Calculated properties

Formula & Symmetry & System & Functional & Average Hubbard interaction ⟨U⟩ by the linear-response (LR) method [eV] & Mean extended Hubbard parameter V for metal–ligand pairs (linear response) [eV] & d character of the VBM (PBEsol+U+V) [%] \\
\hline
YMnSiO5 & C2/c & element: Mn & PBEsol+U+V & 7.08 & 1.14 & 12 \\